r²SCAN+rVV10//rev-vdW-DF2 gives atomic C overlayer on θ-CuAl$_{2}$(101), Al/Cu-terminated (1.41 nm² surface supercell) (remark: not checked against measurements; the surface itself rearranges) an average formation energy per adsorbate at a coverage of 0.7 nm⁻², relative to gas-phase CH$_{4}$ and H$_{2}$ of 2.41 eV.